formula & symmetry & system & method & remark & result \\
\hline
La$_7$Os$_4$C$_9$ & C2/m & r2SCAN-relaxed structure, b < c < a & r2SCAN + Boltzmann transport with a constant relaxation time & this method missed its lab check on Hall coefficients for a constant mean free path & ordinary weak-field Hall coefficient at 295 K (negative if electron-like) (averaged over directions) 10.3 ×10⁻¹⁰ m³/C \\
the sublimation 1/4 Cu4(hmds)4(s) → CuC6H18NSi2(g) & - & molecular crystal, space group P2/c, 2 formula units per primitive cell & r2SCAN-D4//rev-vdW-DF2 & the same calculation in rev-vdW-DF2 missed its lab check on differences between like compounds & static sublimation energy (no vibrations) 294.8 kJ/mol; sublimation enthalpy at 298 K (estimated as the static energy minus 2RT) 289.9 kJ/mol \\
reaction Sc(cyclo[CCHCHCHCH])Cp2* → ScCp2* + cyclo[CCHCHCHCH]* on Al/Sc-terminated Al3Sc(111) & - & - & r2SCAN+rVV10//rev-vdW-DF2 & the same calculation in rev-vdW-DF2 missed its lab check; the surface itself rearranges & activation barrier from the adsorbed reactant 0.76 eV \\
methylated amorphous SiO$_2$ with 2.8 Si-CH$_3$/nm² and 1.4 OH/nm² (model of SiOCH) & - & reaction Ru(tmm)(CO)3 → Ru(tmm)(CO)2* + CO (Ru(tmm)(CO)3 = tricarbonyl(trimethylenemethane)ruthenium) at a full inhibitor layer of butanoic acid (bound by nPrCOOH + OH* → C4H7O2* + H2O; 0.7 per nm²), at a gas pressure of 10 Pa, in a 1.45 nm² simulation cell & transition-state theory on r2SCAN+rVV10 & not checked against measurements; one patch of a glass that a learned potential made; the slab may have a lower form; with estimated vibrations & Arrhenius activation energy of desorption of the gaseous product (250 °C) 0.16 eV; log10 of the prefactor of desorption of the gaseous product in s⁻¹ (250 °C) 14.0; log10 of the rate constant of desorption of the gaseous product in s⁻¹ (250 °C) 12.4 \\
3C-SiC & F-43m & Sb on C's site, charge +1, no free-carrier scattering, 1e20 defects/cm³, 300 K, relaxation-time approximation & HSE06 (partly with r2SCAN force constants) + T-matrix and Boltzmann transport & the same calculation in r2SCAN missed its lab check on dopants that give free carriers; the defect's scattering is probably a little low; may not be converged in the phonon mesh & phonon frequency (below which 50% of the heat is carried) 2.6 THz; phonon mean free path (below which 50% of the heat is carried) 690 nm \\
Cl–Ti pair (neutral atoms, isolated) & - & lowest electronic state found, relative to the separated-atom limit & scalar-relativistic ωB97M-V & not checked against measurements & interaction energy (0.2 Å apart) 7291.2 eV; interaction energy (0.25 Å apart) 4691.9 eV; interaction energy (0.3 Å apart) 3111.2 eV; interaction energy (0.35 Å apart) 2122.9 eV; interaction energy (0.4 Å apart) 1504.1 eV; interaction energy (0.45 Å apart) 1100.4 eV \\
nitrogen substituting for oxygen in amorphous gallium zinc oxide with Ga:Zn = 1:5 & - & first shell of the O site before the defect is introduced: Ga at 1.84 Å, Zn at 1.96, 2.06 and 2.15 Å & DD-PBE0 & a learned potential made the glass; not checked against measurements, and a related check on crystals missed; one site in one model & reaction energy of filling the O vacancy (negative if favourable) (from ½N2, charge 0 when empty and -1 when filled, Fermi level at the conduction band minimum) -0.76 eV; reaction energy of filling the O vacancy (negative if favourable) (from ½N2, charge +2 when empty and -1 when filled, Fermi level at the conduction band minimum) -3.36 eV \\
the gas-phase oxidative addition MoBr4 + H2 → MoH2Br4 & - & - & ωB97X-D3(BJ) & - & transition-state entropy at 298 K and 1 bar (relative to the separated reactants, singlet path) -125.2 J/(mol K); zero-point contribution to the transition-state enthalpy (relative to the separated reactants, singlet path) 16.1 kJ/mol \\
anatase TiO2 with 1 Sr for Ti and 2 F for O in 8 formula units & - & lowest arrangement found, stress-free, space group P-42m, the ideal anatase cell's axes a ≤ b & DFT (PBEsol) & not checked against measurements & lattice constant a 3.788 Å; lattice constant b 3.788 Å; lattice constant c 10.498 Å; volume per formula unit 37.66 Å³ \\
ion-pair production in the gas phase (e + NiPr$_2$ → (CH$_3$)$_2$CHNC(CH$_3$)$_2$⁺ + H⁻ + e) & - & parent molecule: diisopropylaminyl radical & PBE0-D3(BJ)//ωB97X-D3(BJ) & not checked against measurements & thermochemical threshold energy at 0 K 8.58 eV \\
vacuum-separated HfO$_2$ (101) slab containing 8 cation layers and constructed from the monoclinic structure (space group P21/c) & - & after adsorption of 2 H$_2$O per 41 Å² on each of the two surfaces & r2SCAN+rVV10 & not checked against measurements; sensitive to the arrangement of H; the k-mesh can miss a band edge & electron affinity (from the bulk band edge, mean of both faces) 2.54 eV \\
one Ru atom filling a single Ni vacancy 3.8 Å beneath the Si-terminated (111) facet of NiSi$_2$ & - & - & rev-vdW-DF2 & this method missed its lab check on pure metals & substitution energy (Ru taken from solid Ru, Ni returned to ferromagnetic solid Ni) -0.26 eV \\